Simulation summary

Sn2Ge in P42/ncm by DFT (r2SCAN) → net magnetic moment 0.0 μB per atom
Ba4Bi2Te in I-42d by r2SCAN+rVV10 → net magnetic moment 0.0 μB per atom